Calculations on Li2TlAsI6 (space group R-3) with DFT-PBEsol yield a formation enthalpy of -0.86 eV/atom. With DFT (r2SCAN), we obtain for the V-Sn compound V2Sn (space group I4/mmm) an a-axis length of 3.254 Å, a length of lattice vector c of 8.880 Å, a mass density of 7.793 g/cm³, a mean nearest-neighbour distance of 2.641 Å, a distance from tin to the closest atom in its first coordination shell of 2.789 Å and a maximum first-shell Sn–neighbour separation r_max of 2.832 Å. Calculations on the Pd-Cu compound PdCu7 (space group Fm-3m) with DFT (LDA) yield a density of states within about 0.2 eV of the Fermi energy of 0.291 states/eV per atom. With hybrid DFT (HSE06), we obtain for Ag1 Se4 Si1 Tl1 (space group I-4) a calculated minimum direct band gap of 1.578 eV.